Calculated properties

Mo5P3 (Amm2) was studied in r²SCAN+rVV10, where its mass per unit volume equals 8.08 g/cc, its energy above the convex hull of competing phases equals 97 meV atom⁻¹, its atomization energy per atom equals 5.53 eV per atom and its DOS at the Fermi level equals 0.52 per eV per atom.
Within r²SCAN+U+rVV10, As2 O9 V1 Zn2 (Cc) is found to have a mass per unit volume of 4.14 g/cc and an energy above the convex hull of competing phases of 58 meV atom⁻¹.
FeSi-type chromium monosilicide was studied in r²SCAN, where its mass per unit volume equals 5.39 g/cc, its energy above the convex hull of competing phases equals 70 meV atom⁻¹, its atomization energy per atom equals 4.25 eV per atom and its DOS at the Fermi level equals 0.39 per eV per atom. In experiments on it, the density is 5.43 g/cm³ (cubic, theoretical density).
gamma-tungsten trioxide (no spin) was studied in r²SCAN+rVV10, where its mass per unit volume equals 7.50 g/cc and its atomization energy per atom equals 6.57 eV per atom. Measurements on WO3 (P21/c) find a cohesive energy of 2439.8 kJ/mol (enthalpy of atomisation at 298.15 K). Measurements on WO3 (monoclinic, P21/c) find a density of 7.2 g/cm³.
BiNbO4 (P32) was studied in r²SCAN, where its mass per unit volume equals 5.14 g/cc and its atomization energy per atom equals 5.53 eV per atom. In the lab, BiNbO4 (phase not stated) shows a density of 7.297 g/cm³ (from XRD lattice parameters).
Cu2MoO5 (C2/m) was studied in r²SCAN+U, where its mass per unit volume equals 5.42 g/cc and its energy above the convex hull of competing phases equals 25 meV atom⁻¹.
Within r²SCAN+rVV10, BiRuF7 (P212121) is found to have a mass per unit volume of 5.59 g/cc, an energy above the convex hull of competing phases of -7 meV atom⁻¹ and an atomization energy per atom of 3.99 eV per atom.
Within PBEsol, Nb4 Te8 Ti1 (P6<sub>3</sub>/mmc) is found to have a mass per unit volume of 7.50 g/cc and a DOS at the Fermi level of 0.39 per eV per atom.
Co1 Fe3 K1 Mg1 O8 (P3) was studied in HSE06, where its mass per unit volume equals 3.90 g/cc.
Within r²SCAN+U, Cd4Zn7CoMo12O48 (P1) is found to have a mass per unit volume of 5.85 g/cc and an energy above the convex hull of competing phases of 4 meV atom⁻¹.
Ge7 Zr1 (Pmma) was studied in r²SCAN, where its mass per unit volume equals 5.28 g/cc, its energy above the convex hull of competing phases equals 418 meV atom⁻¹, its atomization energy per atom equals 3.92 eV per atom and its DOS at the Fermi level equals 0.34 per eV per atom.
Hf2 Ni1 O5 (P2<sub>1</sub>/c) was studied in r²SCAN+U, where its mass per unit volume equals 9.42 g/cc and its energy above the convex hull of competing phases equals 65 meV atom⁻¹.
Ag2 Sb1 Zn1 (P2/m) was studied in r²SCAN+rVV10, where its mass per unit volume equals 8.60 g/cc, its energy above the convex hull of competing phases equals 40 meV atom⁻¹, its atomization energy per atom equals 2.70 eV per atom and its DOS at the Fermi level equals 0.25 per eV per atom.
CaFe<sub>2</sub>O<sub>4</sub> (calcium ferrite) (P2<sub>1</sub>) was studied in r²SCAN+U, where its mass per unit volume equals 3.67 g/cc and its energy above the convex hull of competing phases equals 54 meV atom⁻¹. In experiments on CaFe2O4 (Pnma), the density is 4.68 g/cm³.
Within r²SCAN, Sr2YSnN3 (P21/m) is found to have a mass per unit volume of 5.27 g/cc, an energy above the convex hull of competing phases of 64 meV atom⁻¹ and an atomization energy per atom of 4.62 eV per atom.
Within r²SCAN, B1 In4 (C2/m) is found to have a mass per unit volume of 6.86 g/cc, an atomization energy per atom of 3.09 eV per atom and a DOS at the Fermi level of 0.35 per eV per atom.